compound & symmetry & functional & result \\
\hline
P4 Pd2 Sr3 & C2/m & r2SCAN meta-GGA & unscreened plasma energy ħω_pl 3.2 eV; rms Fermi velocity 0.49 ×10⁶ m/s; ħω_ln 15 meV; λ-weighted rms phonon frequency √⟨ω²⟩ 19 meV; electron-phonon coupling constant λ times mean square phonon energy 230 meV²; median phonon energy weighted by α²F(ω)/ω 15 meV \\
Hf1 N1 Zr3 & Pm$\bar{3}$m & r2SCAN meta-GGA & unscreened plasma energy ħω_pl 4.3 eV; rms Fermi velocity 0.39 ×10⁶ m/s; N(E$_F$) for both spins 0.89 per eV per atom; electron-phonon interaction constant λ$_{el}$-ph 0.52; transport e-ph coupling strength (λ$_{tr}$) 0.52; λ$_{tr}$-weighted median phonon energy 17 meV \\
Ga5 Rh1 Sc1 & P4/mmm & r2SCAN meta-GGA & unscreened plasma energy ħω_pl 5.3 eV; rms Fermi velocity 0.82 ×10⁶ m/s; N(E$_F$) for both spins 0.27 per eV per atom; electron-phonon interaction constant λ$_{el}$-ph 0.38; transport e-ph coupling strength (λ$_{tr}$) 0.39; λ$_{tr}$-weighted median phonon energy 16 meV \\
RuO$_3$ (ruthenium trioxide) & P6$_3$22 & r2SCAN meta-GGA & unscreened plasma energy ħω_pl 2.4 eV; rms Fermi velocity 0.27 ×10⁶ m/s; ħω_ln 44 meV; λ-weighted rms phonon frequency √⟨ω²⟩ 53 meV; electron-phonon coupling constant λ times mean square phonon energy 720 meV²; median phonon energy weighted by α²F(ω)/ω 49 meV \\
Ta8 W1 & I4/mmm & r2SCAN meta-GGA & unscreened plasma energy ħω_pl 6.9 eV; rms Fermi velocity 0.55 ×10⁶ m/s; N(E$_F$) for both spins 1.07 per eV per atom; electron-phonon interaction constant λ$_{el}$-ph 0.81; transport e-ph coupling strength (λ$_{tr}$) 0.75; λ$_{tr}$-weighted median phonon energy 14 meV \\
S-MgCuAl$_2$ & - & r2SCAN meta-GGA & plasma energy ħω_p along a 6.9 eV; ω$_p$ (E ∥ b) 5.5 eV; c-axis plasma frequency 7.1 eV \\
In1 Ni2 Sc2 & P4/mbm & r2SCAN meta-GGA & unscreened plasma energy ħω_pl 3.4 eV; rms Fermi velocity 0.41 ×10⁶ m/s; N(E$_F$) for both spins 0.46 per eV per atom; electron-phonon interaction constant λ$_{el}$-ph 0.28; transport e-ph coupling strength (λ$_{tr}$) 0.31; λ$_{tr}$-weighted median phonon energy 15 meV \\
ordered Hf$_{0.25}$Ti$_{0.75}$N & Cmmm & r2SCAN meta-GGA & unscreened plasma energy ħω_pl 7.0 eV; rms Fermi velocity 0.68 ×10⁶ m/s; N(E$_F$) for both spins 0.41 per eV per atom; electron-phonon interaction constant λ$_{el}$-ph 0.82; transport e-ph coupling strength (λ$_{tr}$) 1.07; λ$_{tr}$-weighted median phonon energy 26 meV \\
La5Sb3Br & P63/mcm & PBEsol + spin-orbit coupling & unscreened plasma energy ħω_pl 2.3 eV; rms Fermi velocity 0.33 ×10⁶ m/s; ħω_ln 11 meV; λ-weighted rms phonon frequency √⟨ω²⟩ 12 meV; electron-phonon coupling constant λ times mean square phonon energy 39 meV²; median phonon energy weighted by α²F(ω)/ω 12 meV \\
Ni1 Pd3 Si4 & P2$_1$/m & r2SCAN meta-GGA & unscreened plasma energy ħω_pl 5.1 eV; rms Fermi velocity 0.73 ×10⁶ m/s; N(E$_F$) for both spins 0.26 per eV per atom; electron-phonon interaction constant λ$_{el}$-ph 0.35; transport e-ph coupling strength (λ$_{tr}$) 0.39; λ$_{tr}$-weighted median phonon energy 16 meV \\
Hf1 In1 Rh4 Zn2 & P4/mmm & PBEsol + spin-orbit coupling & unscreened plasma energy ħω_pl 3.5 eV; rms Fermi velocity 0.62 ×10⁶ m/s; ħω_ln 15 meV; λ-weighted rms phonon frequency √⟨ω²⟩ 18 meV; electron-phonon coupling constant λ times mean square phonon energy 26 meV²; median phonon energy weighted by α²F(ω)/ω 16 meV \\
Li5 Tl2 & R$\bar{3}$m & PBEsol + spin-orbit coupling & unscreened plasma energy ħω_pl 5.2 eV; rms Fermi velocity 0.74 ×10⁶ m/s; N(E$_F$) for both spins 0.33 per eV per atom; electron-phonon interaction constant λ$_{el}$-ph 0.55; transport e-ph coupling strength (λ$_{tr}$) 0.55; λ$_{tr}$-weighted median phonon energy 6.1 meV \\
Hf3Rh2In3 & P-62m & r2SCAN meta-GGA & unscreened plasma energy ħω_pl 3.7 eV; rms Fermi velocity 0.50 ×10⁶ m/s; N(E$_F$) for both spins 0.41 per eV per atom; electron-phonon interaction constant λ$_{el}$-ph 0.32; transport e-ph coupling strength (λ$_{tr}$) 0.35; λ$_{tr}$-weighted median phonon energy 12 meV \\
BaNi2P4 & Immm & r2SCAN meta-GGA & plasma energy ħω_p along a 3.1 eV; ω$_p$ (E ∥ b) 4.1 eV; c-axis plasma frequency 3.2 eV \\
Al3 Ca3 Ge2 Pt1 & P$\bar{6}$2m & PBEsol + spin-orbit coupling & plasma energy ħω_p along a 3.4 eV; c-axis plasma frequency 2.7 eV \\
Ti1 W1 & Amm2 & r2SCAN meta-GGA & unscreened plasma energy ħω_pl 4.5 eV; rms Fermi velocity 0.38 ×10⁶ m/s; N(E$_F$) for both spins 0.90 per eV per atom; electron-phonon interaction constant λ$_{el}$-ph 0.52; transport e-ph coupling strength (λ$_{tr}$) 0.49; λ$_{tr}$-weighted median phonon energy 19 meV \\
Ag1 Ti2 & I4/mmm & r2SCAN meta-GGA & unscreened plasma energy ħω_pl 4.0 eV; rms Fermi velocity 0.45 ×10⁶ m/s; N(E$_F$) for both spins 0.52 per eV per atom; electron-phonon interaction constant λ$_{el}$-ph 0.30; transport e-ph coupling strength (λ$_{tr}$) 0.31; λ$_{tr}$-weighted median phonon energy 16 meV \\
PrRh3C & Pm-3m & r2SCAN meta-GGA & unscreened plasma energy ħω_pl 2.7 eV; rms Fermi velocity 0.54 ×10⁶ m/s; N(E$_F$) for both spins 0.14 per eV per atom; electron-phonon interaction constant λ$_{el}$-ph 0.25; transport e-ph coupling strength (λ$_{tr}$) 0.18; λ$_{tr}$-weighted median phonon energy 16 meV \\
Ir2 Ni1 & Immm & PBEsol + spin-orbit coupling & plasma energy ħω_p along a 6.4 eV; ω$_p$ (E ∥ b) 5.5 eV; c-axis plasma frequency 5.2 eV \\
Rh2 Sb1 & Pnma & r2SCAN meta-GGA & unscreened plasma energy ħω_pl 2.5 eV; rms Fermi velocity 0.26 ×10⁶ m/s; ħω_ln 13 meV; λ-weighted rms phonon frequency √⟨ω²⟩ 15 meV; electron-phonon coupling constant λ times mean square phonon energy 82 meV²; median phonon energy weighted by α²F(ω)/ω 14 meV \\
Hf1 N4 Y3 & Cmmm & r2SCAN meta-GGA & plasma energy ħω_p along a 5.0 eV; ω$_p$ (E ∥ b) 4.8 eV; c-axis plasma frequency 5.0 eV \\
As1 Cu2 & P4/nmm & r2SCAN meta-GGA & plasma energy ħω_p along a 6.8 eV; c-axis plasma frequency 5.4 eV \\
Ga9 Rh2 & Pc & GGA-PBEsol & unscreened plasma energy ħω_pl 3.1 eV; rms Fermi velocity 0.50 ×10⁶ m/s; ħω_ln 11 meV; λ-weighted rms phonon frequency √⟨ω²⟩ 14 meV; electron-phonon coupling constant λ times mean square phonon energy 110 meV²; median phonon energy weighted by α²F(ω)/ω 11 meV \\
Ga6 La1 Pt1 & P4/mmm & r2SCAN meta-GGA & unscreened plasma energy ħω_pl 4.8 eV; rms Fermi velocity 0.77 ×10⁶ m/s; N(E$_F$) for both spins 0.28 per eV per atom; electron-phonon interaction constant λ$_{el}$-ph 0.44; transport e-ph coupling strength (λ$_{tr}$) 0.43; λ$_{tr}$-weighted median phonon energy 12 meV \\